crystal & space group & system & method & remark & surface energy [J/m²] \\
\hline
Ag4Au & No. 139 & (001) slab, 10.3 Å slab & MS-B86bl & doubtful: it includes the strain energy of another functional's geometry & 0.89 \\
ordered Sn0.5Ge0.5Te & No. 8 & (010) slab, 10.7 Å slab & SevenNet-l3i5 (machine-learned potential) & - & 0.33 \\
InIr2Nb2 & No. 127 & (100) slab, 3.8 Å slab & r²SCAN+D3(BJ)+SOC & doubtful: it includes the strain energy of another functional's geometry & 2.45 \\
TiNi4P2 & P42/mnm & (001) surface, 3.5 Å film & PBEsol & - & 2.15 \\
Zn2MgSrGe2 & No. 164 & (11-20) slab, 4.3 Å slab & PET-OMat-S (machine-learned potential) & - & 0.58 \\
CuSnBiTe3 & P21/m & (010) surface, 8.5 Å film & PET-OMAD-S (machine-learned potential) & - & 0.30 \\
NbCoB2 & Pnma & (010) surface, 7.9 Å film & PBEsol & - & 3.59 \\
TiPtAu & P4/nmm & (110) surface, 9.5 Å film & HSE06 & doubtful: it includes the strain energy of another functional's geometry & 1.61 \\
Zr4NbZn5 & P4/mmm & (110) surface, 7.1 Å film & PBEsol & - & 1.85 \\
CoIrCaSi2 & No. 119 & (100) slab, 4.0 Å slab & PET-OMat-S (machine-learned potential) & - & 1.66 \\
Zn2Fe & No. 141 & (001) slab, 16.3 Å slab & MACE-MPA-0 (machine-learned potential) & - & 1.59 \\
Ga3CuLa & No. 107 & (100) slab, 6.4 Å slab & LDA & - & 1.34 \\
Zr5Zn & P4/mmm & (110) surface, 6.7 Å film & HSE06 & doubtful: it includes the strain energy of another functional's geometry & 1.57 \\
CuNi5 & No. 123 & (101) slab, 9.6 Å slab & r2SCAN & - & 2.35 \\
tellurium dioxide (TeO2) & No. 43 & (010) slab, 7.9 Å slab & r²SCAN+D4 & - & 0.61 \\
Al2Pt3Sc & No. 194 & (10-10) slab, 3.7 Å slab & r²SCAN+SOC & doubtful: it includes the strain energy of another functional's geometry & 1.98 \\